Computed values

- ScLaSi2O7 (#5): PBE calculated E_gap 4.58 eV
- Al3PAs2 (#156), +3% shear deformation between [11-20] and [0001]: PBE calculated E_gap 1.31 eV
- AuCaAs (#194), -1% isotropic strain within the (10-10) plane: PBE+D3(BJ) calculated E_gap 0.00 eV
- SnZrS4 (P3m1): HSE06@PBE calculated E_gap 1.86 eV